Calculated properties

| crystal | symmetry | method | remark | computed E_gap [eV] | experiment |
|---|---|---|---|---|---|
| Tl2Y2PaSe6 | C2/m | r2SCAN+rVV10 | - | 0.75 | - |
| NiCu2 | Cm | r²SCAN | - | 0.00 | - |
| Ba2TbInSe5 | Cmc21 | HSE06 | 4f levels left out | 2.02 | - |
| MnZr4(PO4)6 | R-3 | HSE06 | - | 5.72 | - |
| SrCa2MgRh | P4/mmm | r²SCAN | - | 0.00 | - |
| C15H22O2 | C2 | r2SCAN+rVV10 | - | 3.23 | - |
| LaYCo17 | R3m | r²SCAN | - | 0.00 | - |
| C6H8AgN3O2 | P21 | HSE06 | - | 5.27 | - |
| Hf2Ti4Al3C3 | C2/c | r²SCAN | - | 0.00 | - |
| SrNi4Bi12 | Im-3 | r2SCAN+rVV10 | - | 0.00 | - |
| (O2)Sb(Cl2)F6 | P-1 | HSE06 | - | 2.09 | - |
| Cu2O | Cmcm | r²SCAN | - | 0.72 | Cu2O (phase not stated): band gap 2.1 eV (low temperature, from exciton series, optical absorption) |
| Tl6TeO12 | R-3 | HSE06 | - | 0.81 | - |
| La4Pb3 | I-43d | r²SCAN | - | 0.00 | - |
| C10H10BrNO3S | P-1 | r2SCAN+rVV10 | - | 2.53 | - |
| CoIn2TeO8 | Cmmm | r2SCAN+U | - | 0.00 | - |